DFT results

Within optB88-vdW//rev-vdW-DF2, NH2 on the (110) surface of molybdenum precovered with 1.7 C6H6 species per nm² (1.75 nm² cell) (remark: the same calculation in rev-vdW-DF2 missed its lab check on clean surfaces; the clean surface's cell may differ in width) is found to have a change in adsorption energy from the clean surface (positive if weaker) of 0.08 eV.
NH2NH adsorbed on Ru(0001) precovered with 1.3 (Cp) per nm² (1.59 nm² cell) was studied in r2SCAN+rVV10//rev-vdW-DF2 (remark: the same calculation in rev-vdW-DF2 missed its lab check on clean surfaces; the clean surface's cell may differ in width), where its change in adsorption energy from the clean surface (positive if weaker) equals 0.25 eV.